Simulation summary

Within DFT (r2SCAN), AuMg$_3$N (Pm$\bar{3}$m) is found to have an average net Bader charge per Mg atom of 1.64 e, an average net Bader charge per Au atom of -2.45 e and an average net Bader charge per N atom of -2.47 e.
Sr2Ca6RhAg (Fm-3m) was studied in DFT (r2SCAN), where its Im ε$_{inter}$ at ħω = 3 eV equals 3.6 and its Im ε$_{inter}$ at ħω = 5 eV equals 2.5.
Within DFT (r2SCAN), Au$_2$Pt$_2$Mg$_7$ (Imm2) is found to have a nearest-neighbour bond length d(Mg–Pt) of 2.64 Å and a nearest-neighbour bond length d(Mg–Au) of 2.70 Å.
Within hybrid DFT (HSE06), WO$_3$ (P6$_3$cm) is found to have a calculated minimum direct energy gap of 3.31 eV, a calculated band gap with SOC of 3.17 eV and a calculated smallest same-k valence-to-conduction gap with SOC of 3.19 eV. When WO3 (P21/c) is measured, the smallest direct gap is 3.5 eV (direct optical gap, photoelectrochemical). When WO3 (phase not stated) is measured, the band gap is 2.7 eV (indirect, approximate).
Within DFT (r2SCAN), Sc$_4$GePTe$_2$ (P2/m) is found to have a volume-normalized absorption cross section of a small nanosphere in water (400–700 nm) of 13 μm²/μm³ and a volume-normalized absorption cross section of a small nanosphere in water (700–1350 nm) of 4.9 μm²/μm³.
HfNi4Ag (F-43m) was studied in DFT (r2SCAN), where its shear elastic modulus equals 94.2 GPa, its modulus of elasticity equals 244 GPa, its Poisson ratio (ν) equals 0.29, its ρ$_{calc}$ equals 11.2 g/cm^3, its K equals 196 GPa and its universal elastic anisotropy (A$_U$) equals 0.07.
Within DFT (r2SCAN), Zr4RuN2 (Cmcm) is found to have an intensity reflection coefficient at 450 nm of 45 %, an intensity reflection coefficient at 550 nm of 49 %, an intensity reflection coefficient at 633 nm of 54 % and an intensity reflection coefficient at 650 nm of 56 %.
Within DFT (r2SCAN), YBO$_2$Te (Cmc2$_1$) is found to have a V/N of 21.3 Å^3/atom.
PbPd$_5$P (P4/mmm) was studied in DFT (r2SCAN), where its (ρλ)_max (worst transport axis) equals 16.2 ×10⁻¹⁶ Ω m².
Within r²SCAN+rVV10 shifted to the HSE06 gap, BiTbI$_6$ (C2) (remark: 4f levels left out) is found to have a direct absorption onset at α = 1 μm⁻¹ of 3.68 eV, a calculated absorption onset relative to the band gap of 0.20 eV, a direct absorption onset at α = 10 μm⁻¹ of 3.75 eV, a 589 nm absorption coefficient due to k-conserving transitions of 0.00 per μm and an ideal solar cell efficiency for a 0.5 μm thick absorber with direct absorption only of 0.6 %.
LaCm$_3$O$_4$Br$_4$ (Amm2) was studied in r²SCAN+rVV10, where its E above hull equals 4 meV atom⁻¹, its cohesive energy (E$_{coh}$) equals 5.98 eV per atom, its ρ$_{calc}$ equals 8.54 g/cm^3, its net magnetic moment equals 0.00 μB per formula unit and its ΔE$_f$ with SOC equals -3.126 eV per atom.
Within DFT (r2SCAN), CoIn2Sn (Cmcm) is found to have an electric field gradient V$_{zz}$ at Co of 2.23 ×10²¹ V/m², a η of the EFG at Co of 0.63, an absolute value of the nuclear quadrupole coupling constant of cobalt of 22.7 MHz, a highest Co NQR frequency of 4.66 MHz, an electric field gradient V$_{zz}$ at In of 15.5 ×10²¹ V/m² and a η of the EFG at In of 0.92.